Task: estimate the r2SCAN result for ScNb2Ru5B2 (Cmmm).
Answer: worst-axis ρ0λ 33.8 ×10⁻¹⁶ Ω m²

Q: What does r2SCAN give for tetragonal W3B2 (P4/mbm)?
A: The worst-axis ρ0λ is 10.1 ×10⁻¹⁶ Ω m².

Q: What does r2SCAN give for tetragonal Sc4HfCo5 (P4/mmm)?
A: The worst-axis ρ0λ is 19.9 ×10⁻¹⁶ Ω m² and the degree of transport spin polarisation is 52 %.

Q: What does r2SCAN give for tetragonal ZrPd2Au (I4/mmm)?
A: The worst-axis ρ0λ is 16.9 ×10⁻¹⁶ Ω m².

Q: What does r2SCAN give for tetragonal SrIrSn3 (I4mm)?
A: The worst-axis ρ0λ is 29.9 ×10⁻¹⁶ Ω m².

Task: estimate the r2SCAN result for orthorhombic Sc2P (Pnma).
Answer: worst-axis ρ0λ 40.2 ×10⁻¹⁶ Ω m² and degree of transport spin polarisation 5 %

Q: What does r2SCAN give for Sc5Pt4Ge6 (Immm)?
A: The worst-axis ρ0λ is 59.6 ×10⁻¹⁶ Ω m².

Q: What does r²SCAN+rVV10 give for monoclinic K3PaPu2S6 (C2/m)?
A: The worst-axis ρ0λ is 651 ×10⁻¹⁶ Ω m² and the degree of transport spin polarisation is 100 %.